Computed values

Formula  Case  Theory  Remark  Energy relative to the polar orthorhombic Pca2_1 phase [meV per formula unit]
antipolar orthorhombic (Pbca) ZrO2 with Sc on 9.38% of the cation sites and V on 9.38% of the cation sites  stress-free, one quasi-random Zr26Sc3V3O64 cell  PBEsol  not checked against measurements  17.3
Sc,W co-doped antipolar orthorhombic Pbca ZrO2 with 12.5% Sc and 6.25% W on the cation sites  zero pressure, one Zr26Sc4W2O64 SQS  HSE06 on r²SCAN+rVV10 geometries  not checked against measurements  0.9
Si,Sn co-doped antipolar orthorhombic Pbca ZrO2 with 3.12% Si and 3.12% Sn on the cation sites  zero pressure, one Zr30SiSnO64 SQS  PBEsol  not checked against measurements  4.4
monoclinic P21/c ZrO2 with 6.25% cation-site Tb doping and 1.56% of O sites vacant for charge compensation  zero pressure, one Zr30Tb2O63 SQS  r²SCAN+rVV10  not checked against measurements  -23.5
t-phase Hf0.75Zr0.25O2 (P42/nmc) with 6.25% Al (cation-site basis) and 1.56% compensating O vacancies (O-site basis)  zero pressure, one Hf23Zr7Al2O63 SQS  r2SCAN  the same calculation in r2SCAN+rVV10 missed its lab check; the tetragonal cell is distorted, and is tetragonal only on average  23.7
tetragonal (P42/nmc) Hf0.5Zr0.5O2 with Y on 3.12% of the cation sites and H on 1.56% of the anion sites  stress-free, one quasi-random Zr16Hf15YO63H cell  HSE06 on r²SCAN+rVV10 geometries  the same calculation in r2SCAN+rVV10 missed its lab check  49.8
P21/c-phase HfO2 with 3.12% of the cation sites taken by Sc and 1.56% of the anion sites taken by H  zero pressure, one Hf31ScO63H SQS  r²SCAN+rVV10  not checked against measurements  -46.4
antipolar Pbca phase of Hf0.25Zr0.75O2 with Ca substituted on 3.12% of the cation sites and 1.56% of the O sites vacant for charge compensation  zero pressure, one Zr24Hf7CaO63 SQS  LDA  not checked against measurements  -12.5